[PET-OMat-S (machine-learned potential)] Cs2 F6 Ni1 Tl1 (space group Fm3̄m, No. 225): polycrystalline longitudinal elastic wave velocity vl = 3.656 km s⁻¹, transverse sound velocity vt of the polycrystalline aggregate = 1.973 km s⁻¹, elastic-constant Debye temperature TD = 248.8 K